Computed values

formula	symmetry	theory	remark	highest-frequency Γ mode without LO–TO splitting [cm-1]
NbMoO₄	I4̄m2, tetragonal	PBEsol	without LO-TO splitting	590
Ta₂V₂CN₃	P3m1, trigonal	PBEsol	without LO-TO splitting	663